First-principles data

formula  space group  system  method  remark  result
the reaction CH3C(CH3)N* → CH3C(CH2)N* + H* on Si-terminated hexagonal MoSi2(10-11)  -  -  harmonic transition-state theory on r²SCAN+rVV10//rev-vdW-DF2  the same calculation in rev-vdW-DF2 missed its lab check on barriers  log10 k_fwd (s⁻¹) at 200 °C -0.5; log10 k_fwd (s⁻¹) at 300 °C 1.7; log10 k_fwd (s⁻¹) at 400 °C 3.3; log10 of the site-normalized backward rate constant in s⁻¹ at unit coverages, 300 °C 2.6
amorphous In-Zn-O with In:Zn = 1:5  -  O atom (bonded to 3 Zn; to 4 Zn without the defect; 2.60 Å from the defect) at interstitial H (charge +1; as a hydroxyl; nearest metals Zn at 2.3 Å, Zn at 2.4 Å, Zn at 2.4 Å, Zn at 2.5 Å and Zn at 2.9 Å)  r2SCAN meta-GGA  not checked against measurements; a learned potential made the glass; includes a lasting rearrangement of the glass; without the cell's charged background, about 0.2 eV higher per unit of positive charge; with the core hole its sign may differ  initial-state ΔBE(O 1s) vs. the O mean in the defect-free film -0.51 eV; defect-induced initial-state shift in the O 1s binding energy of the same atom -0.62 eV
clean Si(100) surface with the p(2×2) buckled-dimer reconstruction  -  one impact of a neutral 25 eV Ar atom, θi = 0° from the normal, aim point 0.1 Å off the topmost Si, impact parameter b = 0.10 Å (top Si) and 1.82 Å (Si, 1.4 Å deep), T_slab = 0 K  PBEsol on r²SCAN geometries  not checked against measurements; one trajectory, not a mean  net impact-induced energy change after slab relaxation, counting departed species at rest and taking the unimpacted slab plus free projectile as zero 1.81 eV
a-InGaZnO₄ at a low density of 4.75 g/cm³  -  O atom (bonded to 2 Ga and 1 Zn at 1.80 to 2.12 Å), non-defective cell, melt-quench realization 6  HSE06 on r²SCAN geometries  such values missed their lab check; a learned potential made the glass; the sign means little, as η is near 1  ¹⁷O C_Q 5.52 MHz
reaction Si2H6* → 2 SiH3* on Si-terminated C54-TiSi2(111) precovered with 4.4 CH3CH(CH3)O per nm²  -  periodic surface cell of 1.36 square nanometres  r²SCAN+rVV10//rev-vdW-DF2  the same calculation in rev-vdW-DF2 missed its lab check on clean surfaces' barriers; the layer has a lower arrangement that the search missed; the surface itself rearranges; counts from the reactant's rearranged layer; the top may be too high, as its layer is in a higher form than the reactant's; the search may have missed a lower arrangement of the layer; only an estimate, as no saddle converged  ETS relative to the gas-phase reactant 0.97 eV
Rh  Fm3̄m, no. 225  freestanding 0.76 nm thick membrane with (100) surface orientation, made, 4 layers of atoms, upper face decorated with ordered nitrogen adatoms (6.9 nm⁻²), J ∥ [011], T = 300 K  RPBE on rescaled r²SCAN geometries  not checked against measurements; for the clean film: functionals differ widely on its moments  ballistic conductance relative to the clean film along the same crystal direction 0.618
phosphosilicate glass with one P to eight Si (modelled as Si32P4O74)  -  reaction Si-O + HF → Si-F + H-O of one molecule with one Si-O bond, at one 1.62 Å bond picked for a low transition state, with the attacked Si bonded to 4 O, and the leaving O to 2 Si at an angle of 132° to the bond, with the molecule beside it, before it reacts  r²SCAN+rVV10  the glass is a bond-switching model  interatomic distance from the attacked Si center to the leaving-group O 1.62 Å; distance from the molecule-derived F to the attacked Si site 3.61 Å; F(molecule)–H(transferred) distance 0.96 Å; distance between the leaving-group oxygen and the transferring hydrogen 2.81 Å
amorphous Ga-Zn oxide (Ga:Zn = 1:1)  -  Zn atom (with a share of the trapped electrons; neighbours O at 1.94, 2.08 and 2.14 Å; nearest metal Zn at 2.49 Å; 3.65 Å from the defect) at interstitial H (charge -1; as a hydroxyl; nearest metals Zn at 2.5 Å, Ga at 2.6 Å, Zn at 2.6 Å, Zn at 2.6 Å and Zn at 2.6 Å)  r2SCAN meta-GGA  a learned potential made the glass; it may ionize in a larger cell; metals trap two of the electrons, and in HSE06 such forms are almost never as stable as charge +1; includes a lasting rearrangement of the glass  increase in s-electron count within the atomic sphere relative to the same atom without the defect 0.06
aqueous species Ga(C₄H₅NO₄)(H₂O)₃⁺  -  octahedral, singlet, ligand bound by 1 amine N and 2 carboxyl O; ligand, in any protonation state: L-aspartate  ωB97M-V/SMD//B3LYP-D4 with no outer waters  -  E_HOMO -10.384 eV; LUMO level (possibly a diffuse orbital) 0.375 eV; continuum solvation free energy ΔG_solv -529.1 kJ mol⁻¹; μ about the COM 24.45 D
α-Al₂O₃  R3̄c, no. 167  Zr–C complex (Zr(Al)–C(O)), charge -1, C1 symmetry, local vibrational mode: the highest of 2  PBEsol at r²SCAN's lattice  its lab check passed, but had no case like this  harmonic frequency ω 1028 1/cm
atomic Cl adsorbed on clean Pt(111)  -  adsorbate loading of 0.94 per nm²  rev-vdW-DF2  -  shortest interfacial Cl-Pt bond, adsorbate Cl to substrate Pt 2.48 Å
self-trapped holes (a peroxide at charge +2) in amorphous In-Ga-Zn oxide (In:Ga:Zn = 1:3:6)  -  on atoms within a few Å of an O site at the top of the valence band, originally bonded to Zn at 1.87 Å, Zn at 1.91 Å, Zn at 1.92 Å  HSE06 (relaxed in HSE06)  a learned potential made the glass; not checked against measurements, and a related check on crystals missed; one site in one model  E_CBM - E(2+/0) 2.14 eV; E_CBM - E(2+/+) 2.32 eV; E_CBM - E(+/0) 1.97 eV; E(2+/0) - E_VBM 0.25 eV; E(2+/+) - E_VBM 0.08 eV; E(+/0) - E_VBM 0.43 eV
Ir(CO)₄ + CH₄ abstraction channel of the gas-phase IrH(CO)₄ + CH₃ reaction  -  -  PBE0-D3(BJ)//ωB97X-D3(BJ)  the same calculation in ωB97M-V missed its lab check on activation energies; strong spin-orbit coupling is left out  enthalpy of activation at 298 K (doublet pathway, from separated reactants) -4.1 kJ mol⁻¹
H/Si₀.₅Ge₀.₅(100)-(2×1) with two H per dimer, one on each atom  -  surface Si atom (bonded to H and 2 Si, and to C of the adsorbate; 0.1 Å below the adsorbate-free surface's top heavy atom) beside reacted InMe3 (split into CH3In (on Ge) and 2 × CH3 (on Si)), coverage = 0.82/nm2  PBEsol ΔSCF on r²SCAN+rVV10 geometries  its lab check passed, but had no case like this; one random arrangement of the alloy; other products may be lower  Si 2p3/2 core ionization energy (relative to the vacuum level of the surface with no adsorbate, calibrated using one experimental peak) 104.30 eV; Si 2p3/2 binding energy shift relative to the substrate peak 0.22 eV
β-Si3N4(0001) with 6.0 NH2 and 6.0 NH per nm²  -  band of the free N-H stretch of hydrogen-bonded NH2 bonded to Hf and Si (one mode per cell) at the reacting site after the step N-HfCl3* + NH3 → N-HfCl2(NH2)* + HCl (earlier: HfCl4 binds at N-H and loses Cl as HCl), 1.5 nm² cell  DFT (PBEsol)  not checked against measurements; the product may have lower forms; rough, from few k-points  IR band intensity per simulation cell (sum over both field directions parallel to the surface) 51 km/mol
amorphous In-Ga-O with In:Ga = 3:1  -  Ga atom (bonded to 4 O at 1.83 to 1.88 Å), non-defective cell, melt-quench realization 4  r2SCAN meta-GGA  such values missed their lab check; a learned potential made the glass  ⁷¹Ga NMR quadrupolar coupling parameter C_Q 14.1 MHz; quadrupole asymmetry parameter η 0.58